Q: What does PBEsol give for AgCuGeHgS₄ (space group I-4, no. 82) (-1% axial strain in the [100] direction)?
A: The computed band gap is 0.00 eV.

Task: estimate the r2SCAN result for Bi₂Hf₅N₃ (space group R-3m, no. 166).
Answer: computed band gap 0.00 eV